DFT results

According to r2SCAN+U, NaCuOsO5 (space group C2/c) has a modulus of the copper nuclear quadrupole coupling e²Qq/h of 23.6 MHz and a frequency of the uppermost Cu NQR line of 12.4 MHz.

At the DFT-r2SCAN level, SrAuGa2Ge (space group Imm2) shows a modulus of the germanium nuclear quadrupole coupling e²Qq/h of 34.9 MHz and a frequency of the uppermost Ge NQR line of 5.81 MHz.

According to r2SCAN+rVV10, C4H4F3LiO6S (space group P21/c) has a modulus of the sulfur nuclear quadrupole coupling e²Qq/h of 1.40 MHz and a frequency of the uppermost S NQR line of 0.709 MHz.

At the DFT-r2SCAN level, LaTiSbO6 (space group P312) shows a modulus of the titanium nuclear quadrupole coupling e²Qq/h of 7.04 MHz, a frequency of the uppermost Ti NQR line of 1.51 MHz, a principal EFG component V_zz at the Sb site of 1.67 ×10²¹ V/m², a η of the EFG at Sb of 0.00, a modulus of the antimony nuclear quadrupole coupling e²Qq/h of 21.9 MHz and a frequency of the uppermost Sb NQR line of 6.56 MHz.